Simulation summary

compound & space group & system & method & remark & result \\
\hline
tetragonal TiW & P4/nmm, no. 129 & - & DFT-r2SCAN & - & resistivity–mean free path product in the basal plane 5.555 10⁻¹⁶ Ω m²; ρ$_{0λ}$ along c 10.30 10⁻¹⁶ Ω m² \\
RhCu2Al & P4/mmm & - & DFT-r2SCAN & - & resistivity–mean free path product in the basal plane 10.29 10⁻¹⁶ Ω m²; ρ$_{0λ}$ along c 26.07 10⁻¹⁶ Ω m² \\
rhombohedral LaN$_2$Zr & R-3m, no. 166 & at the lattice parameters of YZrN$_2$ & DFT-r2SCAN & - & resistivity–mean free path product in the basal plane 13.88 10⁻¹⁶ Ω m²; ρ$_{0λ}$ along c 10.94 10⁻¹⁶ Ω m² \\
trigonal Mg$_2$N$_2$Zr & P-3m1, no. 164 & - & DFT-PBEsol & - & resistivity–mean free path product in the basal plane 15.00 10⁻¹⁶ Ω m²; ρ$_{0λ}$ along c 46.49 10⁻¹⁶ Ω m²; ν (Hill average) 0.286 \\
tetragonal Cu$_2$IrTi & P4mm, no. 99 & at the lattice parameters of TiCu$_2$Al & DFT-r2SCAN & - & resistivity–mean free path product in the basal plane 11.13 10⁻¹⁶ Ω m²; ρ$_{0λ}$ along c 10.20 10⁻¹⁶ Ω m² \\
rhombohedral AlPd$_2$Y & R-3m, no. 166 & - & DFT-r2SCAN & - & resistivity–mean free path product in the basal plane 8.178 10⁻¹⁶ Ω m²; ρ$_{0λ}$ along c 16.38 10⁻¹⁶ Ω m² \\
tetragonal Al$_4$GaPt & P4/mmm, no. 123 & - & DFT-PBEsol & - & resistivity–mean free path product in the basal plane 13.95 10⁻¹⁶ Ω m²; ρ$_{0λ}$ along c 18.99 10⁻¹⁶ Ω m²; ν (Hill average) 0.309; polycrystalline longitudinal sound velocity 5.250 km/s; polycrystalline transverse sound velocity 2.758 km/s; Debye temperature (elastic) 353.1 K \\
rhombohedral V$_2$C (vanadium hemicarbide) & R-3m, no. 166 & at the lattice parameters of Mo$_2$C & DFT-PBEsol & - & resistivity–mean free path product in the basal plane 16.96 10⁻¹⁶ Ω m²; ρ$_{0λ}$ along c 11.23 10⁻¹⁶ Ω m² \\
tetragonal AsLa$_2$Se & P4/mmm, no. 123 & - & optPBE-vdW & - & resistivity–mean free path product in the basal plane 21.06 10⁻¹⁶ Ω m²; ρ$_{0λ}$ along c 21.32 10⁻¹⁶ Ω m² \\
hexagonal GaAs (gallium monoarsenide) & P6$_3$/mmc, no. 194 & at the lattice parameters of AlAs & DFT-r2SCAN & - & resistivity–mean free path product in the basal plane 12.78 10⁻¹⁶ Ω m²; ρ$_{0λ}$ along c 9.080 10⁻¹⁶ Ω m² \\
full-Heusler Pd$_2$ScSn & - & +3% strain along [001], no Poisson relaxation & DFT-r2SCAN & - & resistivity–mean free path product in the basal plane 14.36 10⁻¹⁶ Ω m²; ρ$_{0λ}$ along c 13.64 10⁻¹⁶ Ω m²; strain energy E$_s$ 7.277 meV atom⁻¹; longitudinal stress in uniaxial tension (+) or compression (−) 4.264 GPa \\
hexagonal CdPdSr & P-6m2, no. 187 & - & DFT-PBEsol & - & resistivity–mean free path product in the basal plane 13.59 10⁻¹⁶ Ω m²; ρ$_{0λ}$ along c 23.68 10⁻¹⁶ Ω m²; ν (Hill average) 0.367; polycrystalline longitudinal sound velocity 3.177 km/s; polycrystalline transverse sound velocity 1.458 km/s; Debye temperature (elastic) 166.2 K \\
tetragonal Pt$_2$RhTa & P4/mmm, no. 123 & - & DFT-r2SCAN & doubtful & resistivity–mean free path product in the basal plane 40.99 10⁻¹⁶ Ω m² \\
tetragonal NbRuZn$_2$ & P4/mmm, no. 123 & - & DFT-r2SCAN & - & resistivity–mean free path product in the basal plane 6.239 10⁻¹⁶ Ω m²; ρ$_{0λ}$ along c 12.30 10⁻¹⁶ Ω m² \\
Ta & Im-3m & +1% uniaxial strain along [001] & DFT-PBEsol & - & resistivity–mean free path product in the basal plane 4.101 10⁻¹⁶ Ω m²; ρ$_{0λ}$ along c 4.233 10⁻¹⁶ Ω m²; strain energy E$_s$ 0.912 meV atom⁻¹; longitudinal stress in uniaxial tension (+) or compression (−) 1.511 GPa \\
trigonal P$_2$Pd$_2$Ta & P-3m1, no. 164 & - & DFT-PBEsol & - & resistivity–mean free path product in the basal plane 11.96 10⁻¹⁶ Ω m²; ρ$_{0λ}$ along c 10.11 10⁻¹⁶ Ω m²; ν (Hill average) 0.373; polycrystalline longitudinal sound velocity 5.097 km/s; polycrystalline transverse sound velocity 2.294 km/s; Debye temperature (elastic) 309.7 K \\
Ti2ZnGa & I4/mmm & on the lattice of Ti2ZnSn & DFT-r2SCAN & - & resistivity–mean free path product in the basal plane 8.973 10⁻¹⁶ Ω m²; ρ$_{0λ}$ along c 14.17 10⁻¹⁶ Ω m² \\
hexagonal BaIr & P6$_3$/mmc, no. 194 & - & DFT-PBEsol & doubtful & resistivity–mean free path product in the basal plane 68.68 10⁻¹⁶ Ω m² \\
hexagonal Ba$_2$GaSiZn$_2$ & P-6m2, no. 187 & - & DFT-PBEsol & - & resistivity–mean free path product in the basal plane 17.28 10⁻¹⁶ Ω m²; ρ$_{0λ}$ along c 258.1 10⁻¹⁶ Ω m²; ν (Hill average) 0.281; polycrystalline longitudinal sound velocity 3.722 km/s; polycrystalline transverse sound velocity 2.054 km/s; Debye temperature (elastic) 228.2 K \\
Ag & Fm-3m & +1.6% uniaxial strain along [111] & WC & - & resistivity–mean free path product in the basal plane 8.563 10⁻¹⁶ Ω m²; ρ$_{0λ}$ along c 8.675 10⁻¹⁶ Ω m²; strain energy E$_s$ 1.930 meV atom⁻¹; longitudinal stress in uniaxial tension (+) or compression (−) 2.410 GPa \\
Ba2Zn3Ag & R-3m & - & DFT-PBEsol & - & resistivity–mean free path product in the basal plane 10.84 10⁻¹⁶ Ω m²; ρ$_{0λ}$ along c 12.14 10⁻¹⁶ Ω m²; ν (Hill average) 0.380; polycrystalline longitudinal sound velocity 2.806 km/s; polycrystalline transverse sound velocity 1.236 km/s; Debye temperature (elastic) 144.1 K \\
tetragonal LaSiZn & I4$_1$md, no. 109 & - & DFT-PBEsol & - & resistivity–mean free path product in the basal plane 16.59 10⁻¹⁶ Ω m²; ρ$_{0λ}$ along c 17.42 10⁻¹⁶ Ω m²; ν (Hill average) 0.212; polycrystalline longitudinal sound velocity 5.206 km/s; polycrystalline transverse sound velocity 3.148 km/s; Debye temperature (elastic) 371.6 K \\
L11 PdPt & - & - & DFT-PBEsol & - & resistivity–mean free path product in the basal plane 4.046 10⁻¹⁶ Ω m²; ρ$_{0λ}$ along c 4.432 10⁻¹⁶ Ω m² \\
tetragonal AgZr$_3$ & I4/mmm, no. 139 & at the lattice parameters of MgZr$_3$ & DFT-PBEsol & - & resistivity–mean free path product in the basal plane 12.53 10⁻¹⁶ Ω m²; ρ$_{0λ}$ along c 12.76 10⁻¹⁶ Ω m² \\